Calculated properties

1. TaS2/SiGe(110) Schottky contact: r2SCAN with HSE06 band edges (remark: this method failed its lab check) n-type SBH 0.28 eV, p-type SBH 0.75 eV
2. ZrSi(010)/Li2CN2(101) stack: r2SCAN+rVV10 with HSE06 band edges (remark: this method failed a lab check: a barrier's change between two metals on one substrate) n-type SBH 3.18 eV, p-type SBH 1.74 eV
3. substitutional B on the Si site at the C49-TiSi2(010)/Si(001) interface, 1.69·10¹⁴ at./cm²: HSE06 (remark: another sort of site lies lower; an idealized interface; the same calculation in r2SCAN failed its lab check) electron SBH 0.95 eV, valence-band Schottky barrier 0.20 eV
4. ErS on 3C-SiC(001): r2SCAN with HSE06 band edges (remark: this method failed its lab check; 4f levels left out) n-type SBH 0.59 eV, p-type SBH 1.63 eV
5. Au3Cu/GaAs(110) Schottky contact: r2SCAN with HSE06 band edges (remark: this method failed its lab check) n-type SBH 0.84 eV, p-type SBH 0.39 eV
6. LiPb(01-12)/Dy2O3(110) stack: r2SCAN+rVV10 with HSE06 band edges (remark: this method failed a lab check: a barrier's change between two metals on one substrate; 4f levels left out) n-type SBH 1.68 eV, p-type SBH 3.82 eV
7. TiSi(001)/Mg3P2(110) stack: r2SCAN+rVV10 with HSE06 band edges (remark: this method failed a lab check: a barrier's change between two metals on one substrate) n-type SBH 0.45 eV, p-type SBH 1.78 eV
8. LaSn3 on Ge(111): r2SCAN with HSE06 band edges (remark: this method failed its lab check) n-type SBH 0.45 eV, p-type SBH 0.20 eV
9. CuAl(11-2)/KSmS2(10-14) stack: r2SCAN+rVV10 with HSE06 band edges (remark: this method failed a lab check: a barrier's change between two metals on one substrate; 4f levels left out) n-type SBH 0.83 eV, p-type SBH 2.26 eV
10. YPd3 on 6H-SiC(000-1): r2SCAN with HSE06 band edges (remark: this method failed its lab check) n-type SBH 0.50 eV, p-type SBH 2.41 eV
11. VN(100)/Ge2Sb2Te5(0001) stack: r2SCAN+rVV10 with HSE06 band edges (remark: this method failed a lab check: a barrier's change between two metals on one substrate) n-type SBH -0.17 eV, p-type SBH 0.50 eV
12. Hf5Al3N(10-10)/CdP2(100) stack: r2SCAN+rVV10 with HSE06 band edges (remark: this method failed a lab check: a barrier's change between two metals on one substrate) n-type SBH 0.92 eV, p-type SBH 1.20 eV